compound, space group, theory, result
MnO₈S₂Tl, P-1, r2SCAN+U, m*_DOS (electrons) 12 m0; conduction band effective density of states N_c at 300 K 1.1e+21 cm^-3; E(next same-spin CB) − E(lowest CB) 2.21 eV; effective hole mass 6.2 m0; hole DOS effective mass 6.7 m0; hole effective density of states (Nv) at 300 K 4.4e+20 cm^-3
FeIn₂Rh₄Zn, P4/mmm, r²SCAN, ΔH_f -0.44 eV/atom